1. a free-standing (101) film of 8 cation layers cut from polar orthorhombic (Pca21) HfO2, polar axis c, at -1.5% biaxial strain, bare: r2SCAN+rVV10 (remark: not checked against measurements; it may have no barrier to the lower form; only metastable) layer-averaged cation Bader charge (cation layer 1, numbered from the positive face of the polarisation) 2.56 e, layer-averaged cation Bader charge (cation layer 2, numbered from the positive face of the polarisation) 2.63 e, layer-averaged cation Bader charge (cation layer 3, numbered from the positive face of the polarisation) 2.64 e, layer-averaged cation Bader charge (cation layer 4, numbered from the positive face of the polarisation) 2.66 e, layer-averaged cation Bader charge (cation layer 5, numbered from the positive face of the polarisation) 2.66 e, layer-averaged cation Bader charge (cation layer 6, numbered from the positive face of the polarisation) 2.66 e